DFT results

Compound & Symmetry & Case & observed & Theory & Vacuum work function [eV] \\
\hline
CaF2-type NiSi$_2$ (111) surface & - & film thickness 9.3 Å & NiSi2 (Fm-3m): work function 5.03 eV & DFT-PBEsol & 4.53 \\
TiSi$_2$ & - & film with its surfaces parallel to the (001) planes, about 9 Å thick, with hafnium in place of the outermost titanium & - & DFT-PBE & 3.58 \\
AlNbTe4 & P2/m & sheet, 2 layers & - & PBE+D3(BJ) & 4.99 \\
MgAg (10-10) surface & No. 166 & film thickness 6.0 Å & - & DFT (LDA) & 3.95 \\